DFT results

Task: estimate the r2SCAN-D4//ωB97X-D3(BJ) result for the gas-phase oxidative addition MoCp2 + NH3 → MoH(NH2)Cp2 (remark: the same calculation in ωB97M-V missed its lab check on transition metals' reaction enthalpies).
Answer: ΔH of reaction at 298 K -52.8 kJ mol⁻¹